Calculated properties

| crystal | space group | case | functional | remark | energy of the lowest-lying plasmon mode for the most conducting or the mean polarization [eV] |
|---|---|---|---|---|---|
| Sc4Si7 | P-6m2 | - | r2SCAN, for the best-conducting or the mean polarisation | above a zero of ε1 at 3.27 eV that is too damped to count | 16.97 |
| monoclinic MgSc3Zr2N6 | C2/m | - | r2SCAN, for the best-conducting or the mean polarisation | - | 1.50 |
| orthorhombic Rb3Cu5Se5 | C222_1 | wavelength: 2480, thickness: 10 | PBEsol, for the best-conducting or the mean polarisation | - | 1.81 |
| orthorhombic PtTe8 | Fmmm | - | r2SCAN, for the best-conducting or the mean polarisation | above a zero of ε1 at 0.26 eV that is too damped to count | 17.67 |
| tetragonal Nb4SiSb2 | I4/mcm | - | r2SCAN, for the best-conducting or the mean polarisation | above a zero of ε1 at 0.83 eV that is too damped to count | 20.31 |
| cubic FeCo3Si8 | Pm-3m | - | r2SCAN, for the best-conducting or the mean polarisation | above a zero of ε1 at 2.09 eV that is too damped to count | 20.98 |
| Mg2Pd | P6222 | - | r2SCAN, for the best-conducting or the mean polarisation | - | 10.02 |
| spinel LiTi2O4 | Fd-3m | - | r2SCAN, for the best-conducting or the mean polarisation | - | 1.56 |
| CuS | F-43m | - | r2SCAN, for the best-conducting or the mean polarisation | - | 2.50 |
| Th2C3 | I-43d | - | r2SCAN, for the best-conducting or the mean polarisation | above a zero of ε1 at 0.24 eV that is too damped to count | 15.23 |
| tetragonal Ta3Se2 | I4/mmm | - | r2SCAN+rVV10, for the best-conducting or the mean polarisation | above a zero of ε1 at 2.81 eV that is too damped to count | 21.87 |
| tetragonal LaYNi4As4 | P4/mmm | - | r2SCAN, for the best-conducting or the mean polarisation | above a zero of ε1 at 2.07 eV that is too damped to count | 16.80 |
| Ti4N5 | I4/m | - | r2SCAN, for the best-conducting or the mean polarisation | - | 1.21 |
| orthorhombic TaRuSi | Pnma | - | r2SCAN, for the best-conducting or the mean polarisation | above a zero of ε1 at 0.83 eV that is too damped to count | 22.56 |
| ZrN | P-3m1 | wavelength: 633, thickness: 10 | PBEsol, for the best-conducting or the mean polarisation | above a zero of ε1 at 2.78 eV that is too damped to count | 13.96 |
| hexagonal NbSe2 | P6_3/mmc | wavelength: 633, thickness: 10 | PBEsol, for the best-conducting or the mean polarisation | above a zero of ε1 at 0.89 eV that is too damped to count | 20.60 |
| orthorhombic Y2Ge3 | Fmmm | - | r2SCAN, for the best-conducting or the mean polarisation | above a zero of ε1 at 0.64 eV that is too damped to count | 15.18 |
| cubic Sm2RhAg | Fm-3m | - | r2SCAN, for the best-conducting or the mean polarisation | above a zero of ε1 at 1.83 eV that is too damped to count | 10.04 |
| trigonal K2HfTe2Br | P-3m1 | - | r2SCAN+rVV10, for the best-conducting or the mean polarisation | above a zero of ε1 at 1.24 eV that is too damped to count | 8.19 |
| Li2AuSn2 | I41/amd | - | r2SCAN, for the best-conducting or the mean polarisation | - | 12.21 |
| cubic Na4PdAu3 | Im-3m | - | r2SCAN, for the best-conducting or the mean polarisation | above a zero of ε1 at 0.86 eV that is too damped to count | 7.12 |
| Li2BaNd2Sc2Te6 | R-3m | - | r2SCAN, for the best-conducting or the mean polarisation | above a zero of ε1 at 1.75 eV that is too damped to count | 14.01 |
| tetragonal Sr3LaFe2Mo2O12 | P-4 | wavelength: 633, thickness: 10 | r2SCAN, for the best-conducting or the mean polarisation | - | 1.39 |
| monoclinic Zr2CN | C2/m | - | r2SCAN, for the best-conducting or the mean polarisation | above a zero of ε1 at 2.07 eV that is too damped to count | 15.49 |
| orthorhombic Sc18C2O6N9H | Pmmm | - | r2SCAN, for the best-conducting or the mean polarisation | above a zero of ε1 at 1.77 eV that is too damped to count | 13.32 |
| CuC5O2N2H3Br | Pmc21 | - | r2SCAN, for the best-conducting or the mean polarisation | - | 1.01 |
| cubic TmMg7Pd8Sn8 | F-43m | - | r2SCAN, for the best-conducting or the mean polarisation | - | 2.62 |
| monoclinic Sc6N5 | C2/m | - | r2SCAN, for the best-conducting or the mean polarisation | above a zero of ε1 at 1.30 eV that is too damped to count | 13.27 |
| orthorhombic Ac4AsS3 | Cmmm | - | r2SCAN, for the best-conducting or the mean polarisation | - | 2.10 |
| KTlPb | P4/nmm | - | r2SCAN, for the best-conducting or the mean polarisation | above a zero of ε1 at 1.73 eV that is too damped to count | 10.09 |
| monoclinic Li3CuS8 | C2/m | - | r2SCAN, for the best-conducting or the mean polarisation | - | 2.97 |
| Li12Ca2La2Te3 | R-3m | - | r2SCAN, for the best-conducting or the mean polarisation | above a zero of ε1 at 2.54 eV that is too damped to count | 9.67 |